Calculated properties

Crystal, Space group, Case, Theory, Mean screening shift of B 1s [eV]
MoRe2B6, "Cmcm, #63", element: B, r2SCAN, -0.07